Calculated properties

Compound; Case; Theory; Remark; Result
clean (100) surface of TaC; etch step ClF3(g) → Cl (on 1 Ta) + 3 F (each on 1 Ta) (ClF3 breaking its Cl-F bond), 1.29 nm² supercell; r2SCAN+rVV10; "not checked against measurements; no saddle was found"; energy barrier from the start of the reaction path 0.00 eV
α-AlF3(01-12) with a single AlF3 ad-unit; "ligand transfer F* + BCl3 → Cl* + BFCl2, which hands Cl to the added Al atom (originally bonded to 5 F; already with 1 Cl in place of as many F), 1.92 nm² supercell"; r2SCAN+rVV10; "this method missed its lab check on barriers; a higher saddle may lie on the way; the barrier may be largely the molecule's release from another site; the saddle may be that of another motion"; "activation energy Ea, referenced to the adsorbed state 1.38 eV; ETS relative to the separated reactants 0.28 eV; ETS − E_products(ads) 1.00 eV; maximum energy climb along the path through desorption, from any state to a later one 1.38 eV"
amorphous SiO2 with 4.1 OH per nm²; "reaction O-H* + Si2Cl6 → O-SiCl3* + SiHCl3 (first ligand exchange; SiCl3 = trichlorosilyl), 1.45 nm² cell"; HSE06-D3(BJ)//r2SCAN+rVV10; "r2SCAN+rVV10 missed its lab check on barriers; a lower path may exist; one patch of a glass that a learned potential made"; "forward barrier from the adsorbed state 1.67 eV; energy of the transition state with respect to the infinitely separated reactants 0.77 eV; transition-state energy relative to the adsorbed products 2.93 eV; largest energy rise from any state to any later state along the reaction coordinate, including product desorption 1.67 eV"
H-ended Ge(111), one H bonded to each top-layer Ge atom; reaction Ge-H* + ZnEt2 → Ge-ZnEt* + C2H6 (ligand exchange on a hydrogen-ended surface), 1.25 nm² supercell; HSE06-D3(BJ)//r2SCAN+rVV10; not checked against measurements; "Ea (relative to the adsorbed state) 1.10 eV; TS energy vs. separated reactants 0.56 eV; barrier for the back reaction of the adsorbed products 2.19 eV; overall barrier height, largest energy difference between any state and a later, higher one, counting desorption 1.10 eV"